{"formula": "cubic Tl₂YNa", "sg": "Fm3̄m, #225", "xc": "r2SCAN meta-GGA", "net spin moment [Bohr magnetons per atom]": 0.00}
{"formula": "Ba(SCN)2", "sg": "C2/c", "xc": "r2SCAN meta-GGA", "r2SCAN electronic dielectric constant": 3.19}